{"compound": "monoclinic Si5Ge7", "space_group": "Cm", "system": "at 3 GPa", "method": "PBEsol", "V/N [Å³/atom]": 21}